Relaxed structures from a DFT study of interstitial F at the Σ5 (210)[001] symmetric tilt grain boundary in L12 Al3Sc

They can include metastable forms and reference structures, such as a clean host or a free molecule. Learned potentials proposed many of the starting structures, and made any amorphous part.

A slab (126 Al, 1 F and 42 Sc atoms), relaxed in r2SCAN with the first 24 atoms held:
169
Lattice="12.2598 0 0 0 9.1379 0 0 0 38.92" pbc="T T F"
Al 0.001 6.84 17.536
Al 4.088 6.84 17.536
Al 8.174 6.84 17.536
Al 2.044 8.568 18.208
Al 6.131 8.568 18.208
Al 10.217 8.568 18.208
Sc 0.001 3.914 18.576
Sc 4.088 3.914 18.576
Sc 8.174 3.914 18.576
Al 2.044 6.105 19.265
Al 6.131 6.105 19.265
Al 10.217 6.105 19.265
Al 2.044 1.536 19.653
Al 6.131 1.536 19.653
Al 10.217 1.536 19.653
Sc 0.001 8.483 20.342
Sc 4.088 8.483 20.342
Sc 8.174 8.483 20.342
Al 2.044 3.999 20.71
Al 6.131 3.999 20.71
Al 10.217 3.999 20.71
Al 0.001 2.271 21.382
Al 4.088 2.271 21.382
Al 8.174 2.271 21.382
Al 2.039 7.553 6.481
Al 6.08 7.719 6.48
Al 10.256 7.719 6.478
F 2.047 1.714 6.643
Sc 0.133 0.454 7.213
Sc 3.948 0.453 7.213
Sc 8.169 0.452 7.255
Al 2.036 5.116 7.528
Al 6.103 5.129 7.475
Al 10.233 5.129 7.473
Al 8.17 6.804 8.064
Al 6.1 2.302 8.233
Al 10.244 2.3 8.233
Al -0.001 6.806 8.151
Al 4.079 6.806 8.152
Al 2.041 2.401 8.35
Al 2.04 8.629 9.15
Al 6.099 8.67 9.09
Al 10.241 8.67 9.089
Sc 8.17 4.127 9.215
Sc 4.085 4.138 9.281
Sc 12.254 4.137 9.278
Al 0.017 1.369 10.001
Al 4.064 1.37 10.002
Al 8.17 1.374 10.008
Al 2.04 5.967 10.149
Al 6.131 5.97 10.121
Al 10.209 5.971 10.12
Al 6.134 3.189 11.003
Al 10.208 3.189 11.004
Sc 4.089 7.786 11.037
Sc 8.17 7.793 10.996
Sc 12.252 7.787 11.036
Al 2.041 3.233 11.07
Al 2.041 0.471 11.908
Al 6.132 0.474 11.895
Al 10.21 0.473 11.895
Al 8.171 5.045 11.941
Al 4.095 5.049 11.971
Al 12.245 5.049 11.971
Sc 4.091 2.294 12.833
Sc 8.171 2.295 12.826
Sc 12.251 2.294 12.833
Al 2.041 6.862 12.87
Al 6.136 6.868 12.857
Al 10.206 6.868 12.856
Al 2.041 4.128 13.806
Al 6.131 4.126 13.795
Al 10.211 4.126 13.795
Al 4.088 8.696 13.768
Al 8.171 8.695 13.758
Al 12.254 8.697 13.768
Al 2.04 1.369 14.646
Al 6.132 1.369 14.641
Al 10.21 1.37 14.642
Sc 4.088 5.965 14.724
Sc 8.171 5.963 14.719
Sc 12.254 5.965 14.724
Al 0 3.231 15.618
Al 4.085 3.231 15.618
Al 8.173 3.231 15.616
Al 2.041 7.782 15.588
Al 6.131 7.782 15.586
Al 10.211 7.782 15.585
Sc 4.089 0.468 16.505
Sc 8.173 0.468 16.507
Sc 12.257 0.467 16.505
Al 2.042 5.036 16.599
Al 6.131 5.037 16.596
Al 10.214 5.037 16.596
Al 2.043 2.368 17.193
Al 6.13 2.37 17.191
Al 10.216 2.37 17.191
Al 2.043 6.939 21.726
Al 6.13 6.939 21.726
Al 10.217 6.939 21.726
Al 2.042 0.468 22.322
Al 6.129 0.468 22.322
Al 10.215 0.468 22.322
Sc 0 5.036 22.412
Sc 4.087 5.036 22.412
Sc 8.173 5.037 22.412
Al 2.041 3.212 23.332
Al 6.128 3.212 23.332
Al 10.214 3.212 23.332
Al -0.001 7.801 23.299
Al 4.086 7.801 23.299
Al 8.172 7.802 23.299
Sc 4.084 1.396 24.197
Sc 8.171 1.396 24.198
Sc 12.258 1.396 24.197
Al 2.04 5.939 24.274
Al 6.127 5.939 24.274
Al 10.214 5.939 24.274
Al 2.041 8.698 25.119
Al 6.128 8.698 25.119
Al 10.215 8.698 25.119
Al 4.084 4.127 25.153
Al 8.17 4.127 25.153
Al 12.257 4.127 25.153
Al 2.041 2.298 26.059
Al 6.128 2.298 26.059
Al 10.214 2.298 26.059
Sc 4.084 6.869 26.08
Sc 8.171 6.869 26.08
Sc 12.257 6.869 26.08
Al 4.083 0.478 26.966
Al 8.17 0.478 26.966
Al 12.257 0.478 26.966
Al 2.041 5.046 27.012
Al 6.127 5.047 27.012
Al 10.214 5.047 27.012
Sc 4.083 3.221 27.9
Sc 8.17 3.221 27.9
Sc 12.256 3.221 27.901
Al 2.04 7.769 27.904
Al 6.127 7.769 27.904
Al 10.214 7.769 27.904
Al 2.039 1.398 28.791
Al 6.126 1.398 28.791
Al 10.213 1.398 28.791
Al 4.083 5.948 28.881
Al 8.17 5.948 28.881
Al 12.257 5.948 28.881
Sc 4.083 8.7 29.68
Sc 8.169 8.7 29.68
Sc 12.256 8.7 29.68
Al 2.04 4.09 29.799
Al 6.126 4.09 29.799
Al 10.213 4.09 29.799
Al 2.041 6.88 30.651
Al 6.128 6.88 30.651
Al 10.214 6.88 30.651
Al 4.082 2.243 30.806
Al 8.169 2.243 30.807
Al 12.256 2.243 30.807
Al 2.037 0.565 31.439
Al 6.124 0.565 31.439
Al 10.21 0.565 31.439
Sc 4.083 5.034 31.645
Sc 8.169 5.034 31.645
Sc 12.256 5.034 31.645
Al 2.038 3.152 32.427
Al 6.124 3.152 32.427
Al 10.211 3.152 32.427

A slab (126 Al, 1 F and 42 Sc atoms), relaxed in r2SCAN with the first 24 atoms held:
169
Lattice="12.2598 0 0 0 9.1379 0 0 0 38.92" pbc="T T F"
Al 0.001 6.84 17.536
Al 4.088 6.84 17.536
Al 8.174 6.84 17.536
Al 2.044 8.568 18.208
Al 6.131 8.568 18.208
Al 10.217 8.568 18.208
Sc 0.001 3.914 18.576
Sc 4.088 3.914 18.576
Sc 8.174 3.914 18.576
Al 2.044 6.105 19.265
Al 6.131 6.105 19.265
Al 10.217 6.105 19.265
Al 2.044 1.536 19.653
Al 6.131 1.536 19.653
Al 10.217 1.536 19.653
Sc 0.001 8.483 20.342
Sc 4.088 8.483 20.342
Sc 8.174 8.483 20.342
Al 2.044 3.999 20.71
Al 6.131 3.999 20.71
Al 10.217 3.999 20.71
Al 0.001 2.271 21.382
Al 4.088 2.271 21.382
Al 8.174 2.271 21.382
Al 2.038 7.721 6.492
Al 6.125 7.721 6.492
Al 10.211 7.721 6.492
Sc 4.082 0.465 7.273
Sc 8.169 0.465 7.273
Sc 12.256 0.465 7.273
Al 2.037 5.135 7.479
Al 6.124 5.134 7.479
Al 10.211 5.135 7.479
Al 4.082 6.812 8.112
Al 8.169 6.812 8.112
Al 12.256 6.812 8.111
Al 2.041 2.311 8.267
Al 6.128 2.311 8.267
Al 10.214 2.311 8.267
Al 2.04 8.659 9.119
Al 6.126 8.659 9.119
Al 10.213 8.659 9.119
Sc 4.083 4.131 9.239
Sc 8.169 4.131 9.239
Sc 12.256 4.131 9.239
Al 4.083 1.38 10.037
Al 8.17 1.38 10.037
Al 12.256 1.38 10.037
Al 2.039 5.967 10.127
Al 6.126 5.967 10.127
Al 10.213 5.967 10.127
Al 2.04 3.2 11.014
Al 6.127 3.2 11.014
Al 10.214 3.2 11.014
Sc 4.083 7.79 11.018
Sc 8.17 7.79 11.018
Sc 12.256 7.79 11.018
Al 2.041 0.478 11.906
Al 6.127 0.478 11.906
Al 10.214 0.478 11.906
Al 4.083 5.048 11.952
Al 8.17 5.048 11.952
Al 12.256 5.048 11.952
Sc 4.084 2.301 12.838
Sc 8.171 2.301 12.838
Sc 12.257 2.3 12.838
Al 2.041 6.867 12.859
Al 6.128 6.868 12.859
Al 10.214 6.868 12.859
Al 2.041 4.13 13.799
Al 6.128 4.13 13.799
Al 10.214 4.13 13.799
Al 4.084 8.697 13.765
Al 8.17 8.697 13.765
Al 12.257 8.697 13.765
Al 2.04 1.371 14.645
Al 6.127 1.371 14.645
Al 10.213 1.371 14.645
Sc 4.085 5.966 14.721
Sc 8.171 5.966 14.721
Sc 12.258 5.966 14.721
Al -0.001 3.233 15.619
Al 4.086 3.233 15.619
Al 8.172 3.233 15.619
Al 2.041 7.782 15.586
Al 6.127 7.782 15.586
Al 10.214 7.782 15.586
Sc 0 0.468 16.506
Sc 4.086 0.468 16.506
Sc 8.173 0.468 16.507
Al 2.042 5.038 16.596
Al 6.129 5.038 16.596
Al 10.215 5.038 16.596
Al 2.044 2.37 17.192
Al 6.13 2.37 17.192
Al 10.217 2.37 17.192
Al 2.043 6.939 21.726
Al 6.131 6.938 21.726
Al 10.216 6.937 21.726
Al 2.042 0.468 22.32
Al 6.13 0.467 22.323
Al 10.215 0.467 22.323
Sc 0 5.036 22.414
Sc 4.086 5.036 22.414
Sc 8.173 5.036 22.412
Al 2.041 3.211 23.331
Al 6.129 3.213 23.334
Al 10.212 3.213 23.334
Al 4.087 7.802 23.299
Al 8.172 7.8 23.301
Al 12.258 7.802 23.299
Sc 4.087 1.396 24.192
Sc 8.171 1.395 24.201
Sc 12.255 1.396 24.192
Al 2.04 5.943 24.275
Al 6.128 5.938 24.276
Al 10.213 5.938 24.276
Al 2.041 8.703 25.119
Al 6.128 8.697 25.122
Al 10.214 8.697 25.121
Al 0 4.127 25.156
Al 4.081 4.126 25.156
Al 8.171 4.125 25.155
Al 2.041 2.292 26.057
Al 6.128 2.296 26.063
Al 10.214 2.295 26.063
Sc 4.083 6.873 26.08
Sc 8.171 6.865 26.084
Sc 12.258 6.873 26.08
Al 4.09 0.477 26.961
Al 8.17 0.475 26.972
Al 12.25 0.477 26.961
Al 2.041 5.049 27.019
Al 6.127 5.043 27.015
Al 10.216 5.044 27.016
Sc 0 3.217 27.899
Sc 4.08 3.217 27.898
Sc 8.17 3.216 27.91
Al 2.041 7.773 27.911
Al 6.128 7.764 27.909
Al 10.214 7.763 27.91
Al 2.04 1.396 28.773
Al 6.126 1.396 28.803
Al 10.213 1.396 28.803
Al 4.087 5.946 28.878
Al 8.17 5.943 28.89
Al 12.253 5.945 28.879
Sc 0.001 8.692 29.681
Sc 4.08 8.693 29.68
Sc 8.17 8.693 29.688
Al 2.041 4.088 29.779
Al 6.124 4.077 29.81
Al 10.217 4.077 29.81
Al 2.042 6.86 30.649
Al 4.083 2.245 30.748
Al 6.124 6.869 30.656
Al 10.22 6.869 30.657
Al 0 2.245 30.751
Al 8.171 2.23 30.828
Al 2.04 0.49 31.489
Al 6.114 0.559 31.457
Al 10.225 0.559 31.458
Sc 0.018 5.005 31.647
Sc 4.064 5.008 31.646
Sc 8.171 5.022 31.654
Al 6.104 3.125 32.437
Al 10.236 3.123 32.437
Al 2.04 3.131 32.509
F 2.044 1.309 33.126

A slab (126 Al, 1 F and 42 Sc atoms), relaxed in r2SCAN with the first 24 atoms held:
169
Lattice="12.2598 0 0 0 9.1379 0 0 0 38.92" pbc="T T F"
Al 0.001 6.84 17.536
Al 4.088 6.84 17.536
Al 8.174 6.84 17.536
Al 2.044 8.568 18.208
Al 6.131 8.568 18.208
Al 10.217 8.568 18.208
Sc 0.001 3.914 18.576
Sc 4.088 3.914 18.576
Sc 8.174 3.914 18.576
Al 2.044 6.105 19.265
Al 6.131 6.105 19.265
Al 10.217 6.105 19.265
Al 2.044 1.536 19.653
Al 6.131 1.536 19.653
Al 10.217 1.536 19.653
Sc 0.001 8.483 20.342
Sc 4.088 8.483 20.342
Sc 8.174 8.483 20.342
Al 2.044 3.999 20.71
Al 6.131 3.999 20.71
Al 10.217 3.999 20.71
Al 0.001 2.271 21.382
Al 4.088 2.271 21.382
Al 8.174 2.271 21.382
Al 2.038 7.721 6.491
Al 6.125 7.721 6.491
Al 10.211 7.721 6.491
Sc 4.083 0.465 7.272
Sc 8.169 0.465 7.272
Sc 12.256 0.465 7.272
Al 2.037 5.133 7.479
Al 6.124 5.133 7.479
Al 10.211 5.134 7.479
Al 4.082 6.812 8.111
Al 8.169 6.812 8.111
Al 12.256 6.812 8.111
Al 2.041 2.31 8.267
Al 6.128 2.311 8.267
Al 10.214 2.31 8.267
Al 2.04 8.659 9.119
Al 6.127 8.659 9.119
Al 10.213 8.659 9.119
Sc 4.083 4.131 9.238
Sc 8.17 4.131 9.238
Sc 12.256 4.131 9.238
Al 4.084 1.379 10.036
Al 8.17 1.379 10.037
Al 12.257 1.379 10.037
Al 2.039 5.966 10.126
Al 6.126 5.966 10.126
Al 10.213 5.966 10.127
Al 2.041 3.199 11.014
Al 6.127 3.199 11.014
Al 10.214 3.199 11.014
Sc 4.083 7.789 11.017
Sc 8.17 7.789 11.017
Sc 12.256 7.79 11.017
Al 2.041 0.477 11.905
Al 6.127 0.477 11.905
Al 10.214 0.477 11.905
Al 4.083 5.047 11.951
Al 8.17 5.047 11.951
Al 12.257 5.047 11.952
Sc 4.084 2.3 12.838
Sc 8.171 2.3 12.838
Sc 12.257 2.3 12.838
Al 2.041 6.867 12.858
Al 6.128 6.867 12.858
Al 10.214 6.867 12.858
Al 2.042 4.129 13.799
Al 6.128 4.129 13.798
Al 10.214 4.129 13.799
Al 4.084 8.696 13.764
Al 8.17 8.696 13.765
Al 12.257 8.696 13.765
Al 2.04 1.37 14.644
Al 6.127 1.37 14.644
Al 10.213 1.37 14.644
Sc 4.085 5.965 14.72
Sc 8.171 5.965 14.72
Sc 12.258 5.965 14.72
Al -0.001 3.232 15.619
Al 4.086 3.232 15.618
Al 8.172 3.232 15.618
Al 2.041 7.781 15.586
Al 6.127 7.781 15.586
Al 10.214 7.781 15.586
Sc 0 0.468 16.507
Sc 4.087 0.466 16.505
Sc 8.173 0.467 16.506
Al 2.042 5.037 16.596
Al 6.129 5.037 16.596
Al 10.215 5.038 16.596
Al 2.045 2.37 17.192
Al 6.13 2.369 17.192
Al 10.216 2.37 17.192
Al 2.038 6.938 21.725
Al 6.132 6.939 21.724
Al 10.22 6.938 21.726
Al 2.04 0.469 22.322
Al 6.131 0.469 22.32
Al 10.218 0.468 22.324
Sc 4.083 5.037 22.412
Sc 8.178 5.036 22.412
Sc 12.258 5.036 22.42
Al 2.033 3.211 23.337
Al 6.13 3.209 23.325
Al 10.219 3.212 23.34
Al 4.083 7.805 23.29
Al 8.177 7.801 23.296
Al 12.257 7.803 23.304
Sc 4.077 1.399 24.186
Sc 8.18 1.395 24.2
Sc 12.256 1.395 24.211
Al 2.034 5.94 24.273
Al 6.13 5.941 24.263
Al 10.22 5.937 24.279
Al 4.08 4.129 25.141
Al 8.173 4.126 25.147
Al 2.038 8.701 25.127
Al 6.128 8.697 25.108
Al 10.221 8.7 25.131
Al 12.257 4.125 25.181
Al 6.129 2.293 26.044
Al 2.023 2.294 26.076
Al 10.227 2.298 26.079
Sc 4.075 6.872 26.059
Sc 8.179 6.868 26.071
Sc 12.258 6.879 26.082
Al 4.074 0.475 26.937
Al 8.183 0.471 26.959
Al 12.255 0.483 27.008
Al 2.026 5.046 27.016
Al 6.129 5.045 26.982
Al 10.226 5.045 27.021
Sc 4.081 3.225 27.852
Sc 8.18 3.22 27.881
Al 2.031 7.777 27.921
Al 6.124 7.771 27.875
Al 10.225 7.774 27.923
Sc 12.245 3.222 27.999
Al 2.052 1.398 28.831
Al 6.124 1.388 28.761
Al 10.201 1.369 28.814
Al 4.081 5.963 28.835
Al 8.175 5.942 28.858
Al 12.243 5.979 28.883
Al 6.127 4.093 29.71
Al 2.075 4.15 29.746
Sc 4.091 8.691 29.654
Sc 8.155 8.669 29.664
Sc 0.019 8.713 29.775
Al 10.167 4.029 29.871
Al 4.093 2.303 30.523
Al 6.115 6.863 30.623
Al 8.07 2.219 30.682
Al 2.061 6.825 30.703
Al 10.181 6.883 30.672
Al 12.24 2.174 30.909
Al 6.138 0.463 31.467
Al 10.134 0.592 31.492
Al 2.112 0.415 31.561
Sc 4.152 4.982 31.56
Sc 8.092 5.028 31.62
Sc 12.199 5.008 31.597
Al 6.114 3.067 32.431
F 0.496 3.176 32.382
Al 9.82 3.048 32.534
Al 4.122 1.338 32.958

A slab (126 Al and 42 Sc atoms), relaxed in r2SCAN with the first 24 atoms held:
168
Lattice="12.2598 0 0 0 9.1379 0 0 0 38.92" pbc="T T F"
Al 0.001 6.84 17.536
Al 4.088 6.84 17.536
Al 8.174 6.84 17.536
Al 2.044 8.568 18.208
Al 6.131 8.568 18.208
Al 10.217 8.568 18.208
Sc 0.001 3.914 18.576
Sc 4.088 3.914 18.576
Sc 8.174 3.914 18.576
Al 2.044 6.105 19.265
Al 6.131 6.105 19.265
Al 10.217 6.105 19.265
Al 2.044 1.536 19.653
Al 6.131 1.536 19.653
Al 10.217 1.536 19.653
Sc 0.001 8.483 20.342
Sc 4.088 8.483 20.342
Sc 8.174 8.483 20.342
Al 2.044 3.999 20.71
Al 6.131 3.999 20.71
Al 10.217 3.999 20.71
Al 0.001 2.271 21.382
Al 4.088 2.271 21.382
Al 8.174 2.271 21.382
Al 2.038 7.714 6.491
Al 6.125 7.715 6.491
Al 10.211 7.715 6.491
Sc 4.083 0.458 7.272
Sc 8.169 0.458 7.272
Sc 12.256 0.458 7.272
Al 2.038 5.128 7.479
Al 6.124 5.128 7.479
Al 10.211 5.128 7.479
Al 4.083 6.806 8.111
Al 8.169 6.806 8.111
Al 12.256 6.806 8.111
Al 2.041 2.305 8.267
Al 6.128 2.305 8.267
Al 10.214 2.305 8.267
Al 2.04 8.653 9.119
Al 6.127 8.653 9.119
Al 10.213 8.653 9.119
Sc 4.083 4.125 9.239
Sc 8.17 4.125 9.239
Sc 12.256 4.125 9.239
Al 4.084 1.374 10.036
Al 8.17 1.374 10.036
Al 12.257 1.374 10.037
Al 2.04 5.961 10.127
Al 6.126 5.961 10.127
Al 10.213 5.961 10.127
Al 2.041 3.195 11.014
Al 6.127 3.195 11.014
Al 10.214 3.195 11.014
Sc 4.083 7.784 11.017
Sc 8.17 7.784 11.017
Sc 12.257 7.784 11.017
Al 2.041 0.473 11.905
Al 6.128 0.473 11.905
Al 10.214 0.473 11.905
Al 4.083 5.043 11.952
Al 8.17 5.042 11.952
Al 12.257 5.043 11.952
Sc 4.084 2.296 12.838
Sc 8.171 2.296 12.838
Sc 12.257 2.296 12.838
Al 2.041 6.863 12.859
Al 6.128 6.863 12.859
Al 10.214 6.863 12.859
Al 2.042 4.126 13.799
Al 6.128 4.126 13.799
Al 10.214 4.125 13.799
Al 4.084 8.692 13.764
Al 8.171 8.692 13.765
Al 12.257 8.692 13.765
Al 2.04 1.367 14.644
Al 6.127 1.367 14.644
Al 10.214 1.367 14.644
Sc 4.085 5.962 14.721
Sc 8.171 5.962 14.721
Sc 12.258 5.962 14.721
Al -0.001 3.23 15.619
Al 4.086 3.23 15.618
Al 8.172 3.23 15.619
Al 2.041 7.779 15.586
Al 6.128 7.779 15.586
Al 10.214 7.779 15.586
Sc 0 0.466 16.506
Sc 4.086 0.465 16.505
Sc 8.173 0.465 16.506
Al 2.042 5.036 16.596
Al 6.129 5.035 16.596
Al 10.216 5.036 16.596
Al 2.044 2.368 17.192
Al 6.13 2.367 17.192
Al 10.216 2.368 17.192
Al 2.042 6.938 21.726
Al 6.132 6.939 21.725
Al 10.219 6.938 21.725
Al 2.042 0.469 22.322
Al 6.131 0.47 22.322
Al 10.217 0.468 22.323
Sc 0 5.036 22.413
Sc 4.087 5.037 22.413
Sc 8.177 5.036 22.414
Al 2.039 3.211 23.332
Al 6.131 3.21 23.331
Al 10.217 3.212 23.337
Al 0 7.801 23.302
Al 4.085 7.804 23.296
Al 8.177 7.802 23.298
Sc -0.001 1.395 24.205
Sc 4.082 1.398 24.19
Sc 8.177 1.394 24.203
Al 2.04 5.939 24.275
Al 6.132 5.941 24.27
Al 10.219 5.938 24.276
Al 4.086 4.129 25.149
Al 2.044 8.7 25.126
Al 6.128 8.698 25.118
Al 10.223 8.698 25.127
Al 0 4.127 25.162
Al 8.173 4.126 25.154
Al 2.037 2.297 26.064
Al 6.128 2.295 26.059
Al 10.223 2.294 26.071
Sc 0.004 6.871 26.083
Sc 4.083 6.872 26.067
Sc 8.178 6.873 26.075
Al 4.087 0.477 26.957
Al 8.185 0.476 26.966
Al 12.257 0.473 26.987
Al 6.134 5.046 27
Al 10.222 5.042 27.006
Al 2.037 5.052 27.02
Sc 0.004 3.217 27.924
Sc 4.074 3.233 27.877
Sc 8.181 3.213 27.901
Al 2.049 7.774 27.916
Al 6.122 7.771 27.896
Al 10.23 7.772 27.917
Al 2.051 1.39 28.799
Al 6.13 1.391 28.782
Al 10.23 1.389 28.828
Al 8.185 5.945 28.861
Al 0.003 5.958 28.879
Al 4.082 5.963 28.856
Al 6.144 4.098 29.737
Sc 0.041 8.7 29.74
Sc 4.088 8.695 29.7
Sc 8.165 8.682 29.664
Al 10.196 4.086 29.787
Al 2.023 4.078 29.853
Al 4.124 2.311 30.542
Al 6.137 6.855 30.638
Al 2.063 6.825 30.691
Al 10.205 6.895 30.661
Al 0.004 2.249 30.841
Al 8.161 2.211 30.796
Al 6.178 0.471 31.49
Al 10.192 0.555 31.458
Al 2.062 0.557 31.568
Sc 4.151 4.987 31.577
Sc 8.154 5.011 31.626
Sc 12.178 5.049 31.607
Al 6.105 3.082 32.443
Al 10.21 3.127 32.406
Al 4.143 1.314 32.963

A slab (126 Al, 1 F and 42 Sc atoms), relaxed in r2SCAN with the first 24 atoms held:
169
Lattice="12.2598 0 0 0 9.1379 0 0 0 38.92" pbc="T T F"
Al 0.001 6.84 17.536
Al 4.088 6.84 17.536
Al 8.174 6.84 17.536
Al 2.044 8.568 18.208
Al 6.131 8.568 18.208
Al 10.217 8.568 18.208
Sc 0.001 3.914 18.576
Sc 4.088 3.914 18.576
Sc 8.174 3.914 18.576
Al 2.044 6.105 19.265
Al 6.131 6.105 19.265
Al 10.217 6.105 19.265
Al 2.044 1.536 19.653
Al 6.131 1.536 19.653
Al 10.217 1.536 19.653
Sc 0.001 8.483 20.342
Sc 4.088 8.483 20.342
Sc 8.174 8.483 20.342
Al 2.044 3.999 20.71
Al 6.131 3.999 20.71
Al 10.217 3.999 20.71
Al 0.001 2.271 21.382
Al 4.088 2.271 21.382
Al 8.174 2.271 21.382
Al 2.038 7.721 6.491
Al 6.125 7.721 6.491
Al 10.211 7.721 6.491
Sc 4.082 0.465 7.272
Sc 8.169 0.465 7.272
Sc 12.256 0.465 7.272
Al 2.037 5.134 7.478
Al 6.124 5.134 7.479
Al 10.211 5.134 7.478
Al 4.082 6.812 8.111
Al 8.169 6.812 8.111
Al 12.255 6.812 8.111
Al 2.041 2.311 8.266
Al 6.128 2.311 8.267
Al 10.214 2.311 8.267
Al 2.04 8.659 9.118
Al 6.126 8.659 9.118
Al 10.213 8.659 9.118
Sc 4.083 4.131 9.238
Sc 8.17 4.131 9.238
Sc 12.256 4.131 9.238
Al 4.083 1.379 10.036
Al 8.17 1.379 10.036
Al 12.257 1.379 10.036
Al 2.039 5.967 10.126
Al 6.126 5.967 10.126
Al 10.213 5.967 10.126
Al 2.04 3.2 11.014
Al 6.127 3.2 11.014
Al 10.213 3.2 11.014
Sc 4.083 7.79 11.017
Sc 8.17 7.79 11.017
Sc 12.256 7.79 11.017
Al 2.041 0.477 11.905
Al 6.127 0.477 11.905
Al 10.214 0.478 11.905
Al 4.083 5.047 11.951
Al 8.17 5.047 11.951
Al 12.256 5.047 11.951
Sc 4.084 2.3 12.838
Sc 8.171 2.3 12.838
Sc 12.257 2.3 12.838
Al 2.041 6.867 12.858
Al 6.128 6.867 12.858
Al 10.214 6.867 12.858
Al 2.041 4.129 13.798
Al 6.128 4.129 13.798
Al 10.215 4.129 13.798
Al 4.084 8.696 13.765
Al 8.17 8.696 13.765
Al 12.257 8.696 13.764
Al 2.04 1.37 14.644
Al 6.127 1.37 14.644
Al 10.213 1.37 14.644
Sc 4.085 5.965 14.72
Sc 8.171 5.965 14.72
Sc 12.258 5.965 14.72
Al -0.001 3.232 15.618
Al 4.086 3.232 15.618
Al 8.172 3.232 15.618
Al 2.041 7.781 15.586
Al 6.127 7.781 15.586
Al 10.214 7.781 15.586
Sc 0 0.466 16.505
Sc 4.086 0.467 16.506
Sc 8.173 0.467 16.506
Al 2.042 5.038 16.596
Al 6.129 5.038 16.596
Al 10.215 5.037 16.596
Al 2.043 2.37 17.192
Al 6.13 2.37 17.192
Al 10.217 2.369 17.192
Al 2.045 6.939 21.724
Al 6.133 6.939 21.727
Al 10.212 6.938 21.727
Al 2.044 0.47 22.318
Al 6.131 0.467 22.324
Al 10.211 0.469 22.323
Sc 4.091 5.036 22.414
Sc 8.171 5.033 22.416
Sc 12.257 5.037 22.414
Al 2.046 3.208 23.325
Al 6.131 3.211 23.34
Al 10.208 3.211 23.334
Al 4.091 7.802 23.295
Al 8.171 7.8 23.307
Al 12.256 7.805 23.289
Sc 4.093 1.393 24.203
Sc 8.169 1.395 24.211
Sc 12.253 1.397 24.189
Al 2.044 5.943 24.264
Al 6.133 5.937 24.282
Al 10.205 5.94 24.274
Al 12.254 4.129 25.142
Al 2.041 8.698 25.105
Al 6.131 8.695 25.134
Al 10.206 8.695 25.127
Al 4.091 4.126 25.153
Al 8.171 4.125 25.17
Al 2.046 2.293 26.042
Al 6.136 2.292 26.079
Al 10.204 2.294 26.069
Sc 4.089 6.87 26.067
Sc 8.168 6.865 26.105
Sc 12.252 6.875 26.051
Al 12.248 0.472 26.947
Al 4.1 0.467 26.972
Al 8.162 0.471 26.997
Al 6.129 5.044 27.026
Al 2.047 5.057 27.001
Al 10.209 5.052 27.024
Sc 12.253 3.227 27.846
Sc 4.097 3.208 27.887
Sc 8.167 3.219 27.944
Al 2.037 7.787 27.87
Al 6.119 7.762 27.946
Al 10.217 7.763 27.925
Al 2.035 1.395 28.753
Al 6.122 1.393 28.843
Al 10.211 1.396 28.809
Al 4.098 5.945 28.883
Al 8.161 5.943 28.918
Al 12.244 5.952 28.856
Al 2.057 4.072 29.676
Sc 0 8.711 29.677
Sc 4.047 8.719 29.709
Sc 8.177 8.681 29.737
Al 6.098 4.109 29.847
Al 10.258 4.124 29.803
Al 12.254 2.316 30.521
Al 2.027 6.904 30.47
Al 10.278 6.828 30.707
Al 6.066 6.86 30.734
Al 4.071 2.26 30.791
Al 8.181 2.226 30.862
Al 10.202 0.492 31.509
Al 6.108 0.574 31.479
Al 2.034 0.592 31.55
Sc 8.192 5.018 31.668
Sc 0.349 4.919 31.757
Sc 3.751 4.985 31.766
Al 6.06 3.178 32.437
Al 10.315 3.142 32.45
Al 12.243 1.346 32.958
F 2.048 4.932 32.964
